## rutile TiO2
LDA results
theoretical energy gap: 1.85 eV
lab value: band gap = 3.02 eV (rutile, direct)